First-principles data

Calculations on InBN2 [P3m1] with DFT (PBEsol) yield a calculated E_gap of 0.81 eV.
With DFT (PBEsol), we obtain for tetragonal PTO [P4mm] (remark: doubtful) a static εr of 77.9. Experiment gives it a static permittivity of 200 (tetragonal perovskite, 298 K).
Calculations on NiSi₃P₄ [I-42m] (+1.5% equibiaxial strain in (110)) with DFT (PBEsol) yield an E_strain of 5.421 meV/atom and an average in-plane stress (σxx + σyy)/2 (tensile > 0) of 3.347 GPa.
With PET-OMat-S (machine-learned potential), we obtain for wurtzite gallium nitride [P6₃mc] (-1.5% equibiaxial strain in (0001)) an E_strain of 6.943 meV/atom and an average in-plane stress (σxx + σyy)/2 (tensile > 0) of -6.389 GPa.
With hybrid DFT (HSE06), we obtain for BiRuLa₂O₆ [R3] (P = 10 GPa) a magnetic moment of 0.10 μB per atom.
With DFT (PBE), we obtain for t-hafnia (-1% equibiaxial strain in (001)) a lowest q = 0 optical phonon frequency ν_opt (minus sign if imaginary) of 72.39 cm⁻¹, an average high-frequency dielectric constant of 5.015 and a mean long-wavelength refractive index of 2.239. In the lab, unstrained HfO2 (phase not stated) shows an electronic permittivity of 4 (refractive index squared) and a refractive index of 1.95 (infrared).
Calculations on a sheet of SnS2 (+1% uniaxial strain along a shortest lattice vector) with PBEsol0 yield a calculated E_gap of 3.01 eV.
With MACE-MPA-0 (machine-learned potential), we obtain for Cd₂MnZnS₄ [Cm] a lowest q = 0 optical phonon frequency ν_opt (minus sign if imaginary) of 48.70 cm⁻¹.